Computed values

H/Si(111) (1 ML, one H on each top Si), surface Si atom (bonded to 3 Si, and to O of the adsorbate; 0.8 Å below the adsorbate-free surface's top heavy atom) beside reacted MoO2Cl2 (split into Cl2MoO (on H and Si) and O (on Si)), adsorbate coverage of 0.87 per nm² | r²SCAN+rVV10 (remark: other products may be lower) | smallest bond length d(Si–Si): 2.31 angstrom | longest Si–Si bond length: 2.36 angstrom | surface–adsorbate Si–O bond length: 1.72 angstrom